lithium monophosphide [P2₁/c, no. 14], (010) surface plane, film thickness 7.4 Å / DFT-PBEsol / work function: 4.34 eV
Hf2Pd2Au, (001) film, about 10 Å thick (on the ordered crystal's own axes) / HISS / work function: 4.26 eV
Sc₅RuPd₄ [P4/mmm, no. 123], (110) surface plane, film thickness 6.9 Å / DFT-PBEsol / work function: 3.86 eV
CaCo2P2 [P4/nmm], (100) surface, 3.8 Å film / DFT-r2SCAN (remark: doubtful) / work function: 3.46 eV
In₃Se₂S₂ [C2/m, no. 12], (001) surface plane, film thickness 19.9 Å / DFT-r2SCAN / work function: 4.65 eV
Sc₆SiSe₅ [C2/m, no. 12], (010) surface plane, film thickness 17.2 Å / TM / work function: 3.04 eV
BaZn [P6₃/mmc, no. 194], (112̄0) surface plane, film thickness 11.5 Å / r2SCAN+SOC / work function: 2.58 eV
NaMoF₆ [Fm3̄m, no. 225], (001) surface plane, film thickness 12.5 Å / DFT-r2SCAN (remark: doubtful: the run may have ended in a false, metastable or unconverged electronic or spin state) / work function: 6.01 eV
CrIr₂Rh [I4/mmm, no. 139], (100) surface plane, film thickness 5.7 Å / DFT-r2SCAN (remark: doubtful) / work function: 5.00 eV
TaNbN2 [Imm2], (100) surface, 7.2 Å film / DFT-HSE06 / work function: 4.80 eV
LiTaCoAl [F4̄3m, no. 216], (110) surface plane, film thickness 4.2 Å / DFT-r2SCAN / work function: 3.30 eV
iron monoboride [Pnma, no. 62], (001) surface plane, film thickness 5.9 Å / DFT-PBEsol / work function: 4.82 eV; vs lab value: FeB (Pnma): work function 3.6 eV
Au₇Ag₆ [R3̄m, no. 166], (101̄1) surface plane, film thickness 9.3 Å / DFT-PBEsol / work function: 4.70 eV
Ti₆MoCu [I4/mmm, no. 139], (100) surface plane, film thickness 4.3 Å / DFT-HSE06 / work function: 4.10 eV
Ta₄AlSi [I422, no. 97], (100) surface plane, film thickness 12.4 Å / HSE12s / work function: 3.72 eV
Zr₄RhGe [I422, no. 97], (100) surface plane, film thickness 13.1 Å / r2SCAN+SOC / work function: 3.17 eV
Y₅Cu₄Al [P4/mmm, no. 123], (110) surface plane, film thickness 9.7 Å / vdW-DF3-opt2 / work function: 3.54 eV
HfFeGe [P4/nmm, no. 129], (001) surface plane, film thickness 18.7 Å / DFT-PBEsol / work function: 3.54 eV
AlB2-type ScZn₂, (112̄0) surface plane, film thickness 4.3 Å / DFT-HSE06 / work function: 3.76 eV
Sn₃CuO₄, P(O) center (next to 4 Sn) in a sheet, 1/16 substitution / r2SCAN+rVV10 (remark: doubtful) / work function: 4.99 eV
Mg₂Zn₂Al, film with its surfaces parallel to the (100) planes, ≈13-Å-thick layer with the outermost Mg substituted by In, indices in the ordered crystal's lattice basis / mBEEF / work function: 4.38 eV
Mg₄AgGa₅ [P4/mmm, no. 123], (101) surface plane, film thickness 8.9 Å / DFT (LDA) / work function: 4.07 eV
LaCo₂Zn₅ [Immm, no. 71], (010) surface plane, film thickness 7.2 Å / BEEF-vdW / work function: 4.19 eV
NiCuAl₂ [P4/mmm, no. 123], (110) surface plane, film thickness 6.1 Å / DFT-PBEsol / work function: 4.73 eV